| formula | space group | functional | mean atomic volume [Å3/atom] |
|---|---|---|---|
| GaKGe | P63/mmc, no. 194 | PET-MAD-S 1.6+D3(BJ) (machine-learned potential) | 27.0 |
| AlGaMn | P42/mmc, no. 131 | DFT-PBEsol | 15.4 |